First-principles data

compound	symmetry	functional	result
lanthanum tungsten nitride	R3c	DFT (r2SCAN)	E_f -1.22 eV/atom
Ti₂TcBe	P4/mmm	DFT (r2SCAN)	magnetization M 0.00 Bohr magnetons per atom
Cs₂NiAlMo₄O₁₆	P-1	r2SCAN+U	calculated density 3.92 g/cm^3; energy above the convex hull of competing phases 33 meV per atom
Sr2InAlO5	Ima2	DFT (r2SCAN)	magnetization M 0.00 Bohr magnetons per atom